Q: What does r2SCAN+rVV10 give for the band of the antisymmetric C-H stretch of CH2 bonded to C and O (one mode per cell) at the reacting site after the step O-H* + SiMe3(OEt) → O-SiMe2(OEt)* + CH4 on α-cristobalite SiO2(101) with 4.9 single silanols per nm² (1.6 nm² cell) (remark: not checked against measurements; the product may have lower forms)?
A: The infrared intensity per cell for polarization perpendicular to the surface is 0.0 km/mol.